Computed values

[HSE06] corundum (Al2O3), iron substituting for aluminum, charge 0, spin 5/2, about C3 symmetry, nucleus: Al with 6 O at 1.85 to 1.97 Å, 2.82 Å from the atom with the most spin, mean of 3 alike (remark: the isotropic part lacks core polarization): aluminum-27 A-tensor principal value closest to zero = -0.27 MHz, intermediate-magnitude principal component of A(²⁷Al) = -0.37 MHz, largest-magnitude principal component of A(²⁷Al) = 2.22 MHz